compound	case	functional	remark	lattice thermal conductivity at 200 K [W/(m K)]	lattice thermal conductivity at 400 K [W/(m K)]	lattice thermal conductivity at 600 K [W/(m K)]
4H-CSi	Au interstitial, 4H polytype, charge +1, no free-carrier scattering, 1e20 defects/cm³, averaged over directions	r²SCAN + T-matrix and Boltzmann transport	this method missed its lab check on dopants that give free carriers; the defect's scattering is probably a little low; rough, as a distortion around the defect is nearly unstable; its structure depends on the supercell's size	116	86.1	68.2